Calculated properties

RuLi4H6 (No. 167) by r2SCAN -> α_e 2.42, electron polaron binding energy E_p 152 meV, electron polaron effective mass 1.3 m_0, Fröhlich coupling constant α for holes 7.46, mean LO phonon frequency ω_LO 61 meV
CuBaSi2P3 (No. 11) by r2SCAN -> α_e 0.780, electron polaron binding energy E_p 17 meV, electron polaron effective mass 0.46 m_0, Fröhlich coupling constant α for holes 0.884, hole-polaron binding energy E_b 20 meV, hole polaron effective mass 0.69 m_0
Ba3SrMg2Si4O14 (Cm) by r2SCAN -> α_e 2.68, electron polaron binding energy E_p 146 meV, electron polaron effective mass 0.82 m_0, Fröhlich coupling constant α for holes 11.1, mean LO phonon frequency ω_LO 53 meV
rock-salt cadmium(II) sulfide by r2SCAN -> α_e 0.930, electron polaron binding energy E_p 31 meV, electron polaron effective mass 0.27 m_0, mean LO phonon frequency ω_LO 33 meV